Calculated properties

Within r2SCAN+rVV10 with HSE06 band edges, C2/c Bi2Se3O10(100) on P42/nmc HfO2(100) (remark: this method missed its lab check) is found to have a VBO (film relative to the substrate) of -0.13 eV and a CBO (film relative to the substrate) of -1.99 eV.